1. amorphous-state ZrF₄, reaction Zr* + 4 F* + SiI4(g) → Zr vacancy + ZrF3I(g) + SiFI3(g) at a top Zr atom (originally bonded to 6 F), 1.39 nm² cell: ωB97M-V//r2SCAN+rVV10 (remark: r2SCAN+rVV10 missed its lab check on which materials etch; one site of one small amorphous model) total reaction energy per atom removed 2.75 eV